Q: What does harmonic transition-state theory on rev-vdW-DF2 give for the reaction NH3* → NH2* + H* on Mo(321) precovered with 1.8 acac per nm² (1.67 nm² cell, acac: acetylacetonate) (remark: this method missed its lab check on clean surfaces' barriers; the layer has a lower arrangement that the search missed)?
A: The log10 kf(200 °C) in s⁻¹ is 6.6, the log10 kf(300 °C) in s⁻¹ is 7.6, the log10 kf(400 °C) in s⁻¹ is 8.3 and the 300 °C reverse rate constant per site at unit coverages, log10(k/s⁻¹) is -5.1.

Task: estimate the harmonic transition-state theory on r2SCAN+rVV10//rev-vdW-DF2 result for the formation of CHCHC* and adsorbed atomic carbon from CCHCHC* on ruthenium (0001) precovered with O at an areal density of 9.8 at./nm² (supercell area of 1.02 nm²) (remark: the same calculation in rev-vdW-DF2 missed its lab check on clean surfaces' barriers; the barrier may be too high, as the path starts above the reactants' lowest state).
Answer: log10 kf(200 °C) in s⁻¹ -9.8, log10 kf(300 °C) in s⁻¹ -5.9, log10 kf(400 °C) in s⁻¹ -3.1 and 300 °C reverse rate constant per site at unit coverages, log10(k/s⁻¹) 4.2

Task: estimate the harmonic transition-state theory on RPBE//rev-vdW-DF2 result for the reaction Rh(EtCp)(chd)* → Rh(chd)* + (EtCp)* on Rh(111) precovered with 7.6 CO per nm² (1.57 nm² cell, chd: 1,3-cyclohexadiene) (remark: a lower path may have been missed; DFT didn't follow the whole path; may be too fast, as any rise to the separated fragments isn't counted; the reactant is unbound in this method, so this means little).
Answer: log10 kf(200 °C) in s⁻¹ 5.5, log10 kf(300 °C) in s⁻¹ 6.6 and log10 kf(400 °C) in s⁻¹ 7.4

Task: estimate the harmonic transition-state theory on RPBE//rev-vdW-DF2 result for the reaction Ir(C2H4)2(Cp)* + O* → Ir(cyclo[CCHCHCHCH])(C2H4)2* + OH* on Ir(111) precovered with 5.0 O per nm² (supercell area of 1.61 nm²) (remark: a lower path, on which other bonds change too, may exist; may be too fast, as any rise to the separated fragments isn't counted).
Answer: base-10 logarithm of the per-site forward rate constant in s⁻¹ at 200 °C and unit coverages 5.9, base-10 logarithm of the per-site forward rate constant in s⁻¹ at 300 °C and unit coverages 7.1 and base-10 logarithm of the per-site forward rate constant in s⁻¹ at 400 °C and unit coverages 8.0

Q: What does harmonic transition-state theory on r2SCAN+rVV10//rev-vdW-DF2 give for the reaction Al(CH3CH(CH2)CH3)3* → Al(CH3CH(CH2)CH3)2* + CH3CH(CH2)CH3* on Al-terminated RuAl(100) precovered with 1.9 CH3CH(CH2)CH3 per nm² (supercell area of 1.61 nm²) (remark: the same calculation in rev-vdW-DF2 missed its lab check on clean surfaces' barriers; may be too fast, as any rise to the separated fragments isn't counted)?
A: The log10 kf(200 °C) in s⁻¹ is 3.1, the log10 kf(300 °C) in s⁻¹ is 4.9 and the log10 kf(400 °C) in s⁻¹ is 6.2.

Task: estimate the harmonic transition-state theory on r2SCAN+rVV10//rev-vdW-DF2 result for the reaction HF* → F* + H* on Al/Cu-terminated η2-CuAl(001) (axes b < c < a) (remark: the same calculation in rev-vdW-DF2 missed its lab check on barriers).
Answer: log10 kf(200 °C) in s⁻¹ 13.0, log10 kf(300 °C) in s⁻¹ 13.1, log10 kf(400 °C) in s⁻¹ 13.1, 300 °C reverse rate constant per site at unit coverages, log10(k/s⁻¹) -2.0 and log10 of the reactive sticking coefficient at 300 °C 0.0

Task: estimate the harmonic transition-state theory on optB88-vdW//rev-vdW-DF2 result for the reaction Mo(C6H6)2* → Mo(cyclo[CCHCHCHCHCH])(C6H6)* + H* on Si-terminated tetragonal MoSi2(112) precovered with 4.8 I per nm² (1.65 nm² cell) (remark: the same calculation in rev-vdW-DF2 missed its lab check on clean surfaces' barriers; includes a transfer of charge that depends on the cell, and is probably overstated; the surface itself rearranges; the layer rearranges into a higher form than its reference, and a lower one may exist; only an estimate, as no saddle converged; may be too fast, as any rise to the separated fragments isn't counted).
Answer: log10 kf(200 °C) in s⁻¹ -2.0, log10 kf(300 °C) in s⁻¹ 0.4 and log10 kf(400 °C) in s⁻¹ 2.1

Q: What does harmonic transition-state theory on RPBE//rev-vdW-DF2 give for the reaction SiH2C(CH3)(NCH3)2* → Me-amd* + SiH2* on Ni/Si-terminated NiSi(010) (axes b < a < c) (Me-amd: N,N'-dimethylacetamidinate)?
A: The log10 kf(200 °C) in s⁻¹ is 10.7, the log10 kf(300 °C) in s⁻¹ is 11.2, the log10 kf(400 °C) in s⁻¹ is 11.5 and the 300 °C reverse rate constant per site at unit coverages, log10(k/s⁻¹) is -0.5.

Task: estimate the harmonic transition-state theory on RPBE//rev-vdW-DF2 result for the reaction Hf(N(CH3)2)2Cp(NH)* → Hf(N(CH3)2)2CpN* + H* on Hf/N-terminated HfN(100).
Answer: log10 kf(200 °C) in s⁻¹ -7.1, log10 kf(300 °C) in s⁻¹ -3.6, log10 kf(400 °C) in s⁻¹ -1.0 and 300 °C reverse rate constant per site at unit coverages, log10(k/s⁻¹) -3.3

Q: What does harmonic transition-state theory on RPBE//rev-vdW-DF2 give for the reaction Co(tmeda)(C2H5)Cl* + H* → Co(tmeda)Cl* + C2H6* on Co(0001) (tmeda: tetramethylethylenediamine) (remark: the barrier may be far too high, as the path may not begin at the reactant's lowest pose; further bonds break past the saddle)?
A: The base-10 logarithm of the per-site forward rate constant in s⁻¹ at 200 °C and unit coverages is -3.8, the base-10 logarithm of the per-site forward rate constant in s⁻¹ at 300 °C and unit coverages is -1.0 and the base-10 logarithm of the per-site forward rate constant in s⁻¹ at 400 °C and unit coverages is 0.9.

Q: What does harmonic transition-state theory on RPBE//rev-vdW-DF2 give for AlClI2* → AlClI* + I* on D0₂₃-ZrAl3(110), Al-terminated (remark: the saddle is mainly another motion than the bond's breaking)?
A: The log10 kf(200 °C) in s⁻¹ is 12.1, the log10 kf(300 °C) in s⁻¹ is 12.1, the log10 kf(400 °C) in s⁻¹ is 12.2, the 300 °C reverse rate constant per site at unit coverages, log10(k/s⁻¹) is 9.5 and the log10 of the reactive sticking coefficient at 300 °C is 0.0.

Task: estimate the harmonic transition-state theory on optB88-vdW//rev-vdW-DF2 result for the elementary step CH3NH* + * → CH2NH* + H* on NiAl(100) with Al termination (remark: the same calculation in rev-vdW-DF2 missed its lab check on barriers; the barrier may be too low, as DFT didn't follow the whole path).
Answer: log10 kf(200 °C) in s⁻¹ 2.1, log10 kf(300 °C) in s⁻¹ 4.0, log10 kf(400 °C) in s⁻¹ 5.3 and 300 °C reverse rate constant per site at unit coverages, log10(k/s⁻¹) 1.1